amorphous In-Zn mixed oxide with a molar In-to-Zn ratio of 5:1, In atom (bonded to 5 O; 2.86 Å from the defect) at an O vacancy (charge +2; the missing O was bonded to 2 In and 1 Zn; nearest metals Zn at 2.3 Å, In at 2.5 Å, In at 2.9 Å, Zn at 3.2 Å and In at 3.2 Å) by r2SCAN meta-GGA (remark: such values missed their lab check, which had only other elements; a learned potential made the glass) -> quadrupole coupling constant C_Q of ¹¹⁵In 344 MHz, η (EFG) 0.53
amorphous In-Zn mixed oxide with a molar In-to-Zn ratio of 2:1, In atom (bonded to 6 O; to 5 O without the defect; 2.61 Å from the defect) at interstitial H (charge +1; as a hydroxyl; nearest metals In at 2.6 Å, In at 2.7 Å, In at 3.0 Å, In at 3.1 Å and In at 3.1 Å) by r2SCAN meta-GGA (remark: such values missed their lab check, which had only other elements; a learned potential made the glass; includes a lasting rearrangement of the glass) -> quadrupole coupling constant C_Q of ¹¹⁵In 260 MHz, η (EFG) 0.09
amorphous In-Ga mixed oxide with a molar In-to-Ga ratio of 2:1, In atom (bonded to 5 O; 3.37 Å from the defect) at an O vacancy (charge +2; the missing O was bonded to 2 In and 1 Ga; nearest metals Ga at 2.1 Å, In at 2.3 Å, In at 2.4 Å, In at 3.4 Å and In at 3.6 Å) by LAK on r²SCAN geometries (remark: such values missed their lab check, which had only other elements; a learned potential made the glass) -> quadrupole coupling constant C_Q of ¹¹⁵In 269 MHz
amorphous 3:2:1 indium-gallium-zinc oxide, In atom (bonded to 6 O at 2.10 to 2.34 Å), defect-free, quenched sample 4 by r²SCAN with semicore states (remark: such values missed their lab check, which had only other elements; a learned potential made the glass) -> quadrupole coupling constant C_Q of ¹¹⁵In 196 MHz
amorphous In-Ga-Zn oxide (In:Ga:Zn = 2:3:1), In atom (bonded to 6 O; to 5 O without the defect; 3.56 Å from the defect) at an O vacancy with one H 2.1 Å away (charge -1; as H on metal; the missing O was bonded to 1 In and 2 Ga; the metals nearest to the vacant site are Ga at 1.6 Å, Ga at 1.6 Å, In at 2.3 Å, Ga at 3.5 Å and Ga at 3.8 Å) by HSE06 on r²SCAN geometries (remark: such values missed their lab check, which had only other elements; a learned potential made the glass; metals trap two of the electrons, and in HSE06 such forms are almost never as stable as charge +1) -> quadrupole coupling constant C_Q of ¹¹⁵In -342 MHz
amorphous 4:1:1 indium-gallium-zinc oxide, In atom (neighbours O at 2.17, 2.21, 2.24, 2.25 and 2.26 Å; H at 1.85 Å; nearest metal Ga at 3.20 Å; 1.85 Å from the defect) at an O vacancy with one H 3.7 Å away (charge -1; as H on metal; the missing O was bonded to 4 In; the metals nearest to the vacant site are Ga at 1.7 Å, In at 1.7 Å, In at 1.8 Å, In at 3.2 Å and Zn at 3.6 Å) by LAK on r²SCAN geometries (remark: such values missed their lab check, which had only other elements; a learned potential made the glass; it may ionize in a larger cell; metals trap two of the electrons, and in HSE06 such forms are almost never as stable as charge +1) -> quadrupole coupling constant C_Q of ¹¹⁵In 166 MHz, η (EFG) 0.75
amorphous In-Ga oxide (In:Ga = 3:1), In atom (bonded to 4 O and 1 H; to 4 O without the defect; 2.08 Å from the defect) at interstitial H (charge -1; as H on metal; nearest metals In at 2.0 Å, In at 2.1 Å, In at 2.1 Å, In at 2.4 Å and In at 4.0 Å) by LAK on r²SCAN geometries (remark: such values missed their lab check, which had only other elements; a learned potential made the glass; usually not the lowest form at this charge) -> quadrupole coupling constant C_Q of ¹¹⁵In 169 MHz
amorphous 3:1:1 indium-gallium-zinc oxide, In atom (bonded to 5 O; 2.95 Å from the defect) at interstitial H (charge -1; as a hydroxyl; nearest metals Zn at 2.5 Å, In at 2.6 Å, In at 2.6 Å, Ga at 2.6 Å and In at 2.9 Å) by HSE06 on r²SCAN geometries (remark: such values missed their lab check, which had only other elements; a learned potential made the glass; metals trap two of the electrons, and in HSE06 such forms are almost never as stable as charge +1; includes a lasting rearrangement of the glass) -> quadrupole coupling constant C_Q of ¹¹⁵In 160 MHz